[r²SCAN+rVV10] clean ZrN(100) surface after uptake of 2.4 Br atoms/nm², surface area of 0.84 nm² per cell (remark: from a provisional projection): arithmetic mean of the Br-Zr ICOHP over added Br atoms bonded to 1 Zr = -4.11 eV, ⟨ICOBI⟩(Br–Zr), added Br, CN_Zr = 1 = 0.75